DFT results

Calculations on gaseous WEtF5⁺ (doublet, cation of: ethylpentafluorotungsten) with ωB97X-D3(BJ) yield a largest ∠F–W–F of 162 degrees.

Calculations on gaseous WF4Cl (name: chlorotetrafluorotungsten) with ωB97X-D3(BJ) yield a largest ∠F–W–F of 176 degrees.

With ωB97X-D3(BJ), we obtain for gaseous W(tBu)F5⁻ (doublet, anion of: (tert-butyl)pentafluorotungsten) a largest ∠F–W–F of 178 degrees.

Calculations on gaseous WF4Cl⁻ (triplet, anion of: chlorotetrafluorotungsten) with ωB97X-D3(BJ) yield a largest ∠F–W–F of 120 degrees.

With ωB97X-D3(BJ), we obtain for gaseous WF5Cl⁺ (doublet, cation of: chloropentafluorotungsten) a largest ∠F–W–F of 167 degrees.